[optB88-vdW//rev-vdW-DF2] adlayer of hfac on Ir(100), 1.86 nm² cell, hfac: hexafluoroacetylacetonate (remark: not checked against measurements; a forced packing, past saturation): adlayer formation energy per adsorbate at 3.2 nm⁻², from H2O(g), CH4(g), HF(g) and H2(g) = 8.56 eV, adlayer formation energy per adsorbate at 3.8 nm⁻², from H2O(g), CH4(g), HF(g) and H2(g) = 9.18 eV
[rev-vdW-DF2] homoepitaxial Rh adatom layer on Rh(100), surface cell area 1.16 nm² (remark: not checked against measurements; lies above a mixture of thinner and denser layers in rev-vdW-DF2): E_f per adsorbate at 3.4 nm⁻² (average, referenced to bulk Rh) = 0.38 eV, E_f per adsorbate at 5.2 nm⁻² (average, referenced to bulk Rh) = 0.36 eV, E_f per adsorbate at 6.9 nm⁻² (average, referenced to bulk Rh) = 0.22 eV, E_f per adsorbate at 8.6 nm⁻² (average, referenced to bulk Rh) = 0.20 eV, E_f per adsorbate at 10.3 nm⁻² (average, referenced to bulk Rh) = 0.14 eV, E_f per adsorbate at 12.0 nm⁻² (average, referenced to bulk Rh) = 0.08 eV
[rev-vdW-DF2] layer of C atoms on the Al-terminated (110) facet of D0₂₃-type ZrAl3, surface cell area 1.47 nm² (remark: not checked against measurements; the surface itself rearranges; at best metastable in rev-vdW-DF2; lies above a mixture of thinner and denser layers in rev-vdW-DF2; may be far too high, as forms that rebuild the surface were set aside): mean energy of formation per adsorbate from CH4(g) and H2(g) at 8.2 per nm² = 1.88 eV